1. cubic HgTe(110) (F-43m): r²SCAN E_surf 0.15 J/m2
2. tetragonal zirconium cobalt silicide ZrCo2Si2 (I4/mmm): GGA-PBEsol bulk modulus K 201 GPa
3. hexagonal potassium cobalt selenide K6CoSe4 (P63mc): Meep, on r2SCAN with the gap of HSE06 wire-grid polarizer extinction ratio at 193 nm 23.9 dB, WGP transmission T (λ = 193 nm) 32 %
4. hexagonal GdAgSn intermetallic (P63mc): r²SCAN G-modulus 44 GPa, Young's modulus 111 GPa